DFT results

formula; space group; functional; average distance from the Cl site to the atoms in its nearest-neighbour shell [Å]
C10Cl8; P21/c; r²SCAN+D3(BJ); 1.714
C6Cl6; P21/c; HSE06+D3; 1.697